DFT results

KBiFe2O5 (Cmc2_1, orthorhombic) by HSE06+D3 → largest site-resolved magnetic moment 3.69 Bohr magnetons, μ_0M_s 0.00 T, E(lowest non-FM order) − E(FM) -278 meV per magnetic atom
Cs2MnCrO4 (I-4, tetragonal) by r²SCAN → largest site-resolved magnetic moment 3.82 Bohr magnetons, μ_0M_s 0.23 T, E(lowest non-FM order) − E(FM) 9 meV per magnetic atom
TiMnH4 (P4/mmm) by r²SCAN → largest site-resolved magnetic moment 2.94 Bohr magnetons, μ_0M_s 0.00 T, spin polarization ratio at the Fermi energy (absolute value) 0.0 %, E(lowest non-FM order) − E(FM) -90 meV per magnetic atom
LiGd2AuO6 (P2_1/c, monoclinic) by PBE → largest site-resolved magnetic moment 6.80 Bohr magnetons, μ_0M_s 0.00 T, E(lowest non-FM order) − E(FM) -2 meV per magnetic atom
GdO(OH) (R3m) by r2SCAN+rVV10 → largest site-resolved magnetic moment 6.84 Bohr magnetons, μ_0M_s 0.00 T, E(lowest non-FM order) − E(FM) -4 meV per magnetic atom
MnBi2 (I4/mcm, tetragonal) by r2SCAN+rVV10 (remark: the magnetic order is undecided) → largest site-resolved magnetic moment 4.06 Bohr magnetons, μ_0M_s 0.00 T, spin polarization ratio at the Fermi energy (absolute value) 0.0 %, E(lowest non-FM order) − E(FM) -3 meV per magnetic atom
FeCo2PdN (P4/mmm) by r²SCAN → largest site-resolved magnetic moment 2.83 Bohr magnetons, μ_0M_s 1.40 T, spin polarization ratio at the Fermi energy (absolute value) 75 %, E(lowest non-FM order) − E(FM) 84 meV per magnetic atom
Ba2Fe5O8(BO3) (P3) by r²SCAN → largest site-resolved magnetic moment 3.86 Bohr magnetons, μ_0M_s 0.23 T, E(lowest non-FM order) − E(FM) -361 meV per magnetic atom
Sc2CrO5 (Imm2) by r2SCAN+U (remark: the magnetic order is undecided) → largest site-resolved magnetic moment 1.59 Bohr magnetons, μ_0M_s 0.24 T, E(lowest non-FM order) − E(FM) 0.0 meV per magnetic atom
Mn3Rh2Ir2 (I4/mmm, tetragonal) by PBE → largest site-resolved magnetic moment 3.10 Bohr magnetons, μ_0M_s 0.00 T, spin polarization ratio at the Fermi energy (absolute value) 0.0 %, E(lowest non-FM order) − E(FM) -382 meV per magnetic atom
CeNi2Pt3 (P6/mmm, hexagonal) by PBE → largest site-resolved magnetic moment 0.50 Bohr magnetons, μ_0M_s 0.03 T, spin polarization ratio at the Fermi energy (absolute value) 36 %, E(lowest non-FM order) − E(FM) 8 meV per magnetic atom
Ca(O2)2 (I4/mmm, tetragonal) by r²SCAN → largest site-resolved magnetic moment 0.34 Bohr magnetons, μ_0M_s 0.36 T, spin polarization ratio at the Fermi energy (absolute value) 100 %, E(lowest non-FM order) − E(FM) 7 meV per magnetic atom
Mn2FeRhPt2 (P4/nmm, tetragonal) by r²SCAN (remark: the magnetic order is undecided) → largest site-resolved magnetic moment 4.00 Bohr magnetons, μ_0M_s 0.00 T, spin polarization ratio at the Fermi energy (absolute value) 0.0 %, E(lowest non-FM order) − E(FM) -93 meV per magnetic atom
TiMnIr2 (Fm-3m, cubic) by r2SCAN+rVV10 → largest site-resolved magnetic moment 3.92 Bohr magnetons, μ_0M_s 1.00 T, spin polarization ratio at the Fermi energy (absolute value) 14 %, E(lowest non-FM order) − E(FM) 64 meV per magnetic atom
Ca2GdMg2 (I4/mmm, tetragonal) by PBE → largest site-resolved magnetic moment 7.19 Bohr magnetons, μ_0M_s 0.00 T, spin polarization ratio at the Fermi energy (absolute value) 0.0 %, E(lowest non-FM order) − E(FM) -2 meV per magnetic atom
BaSrFe2O5 (C2, monoclinic) by r2SCAN+rVV10 → largest site-resolved magnetic moment 3.44 Bohr magnetons, μ_0M_s 0.00 T, E(lowest non-FM order) − E(FM) -328.1 meV per magnetic atom